First-principles data

According to PET-OMat-S (machine-learned potential), SnSi5 [P3m1] has an isotropic shear modulus μ (Hill approximation) of 47.46 GPa, a Young's modulus E in the Hill approximation of 117.2 GPa, a second-order elastic constant C11 of 141.8 GPa, a second-order elastic constant C12 of 40.47 GPa, a second-order elastic constant C13 of 35.37 GPa and a second-order elastic constant C33 of 156.3 GPa.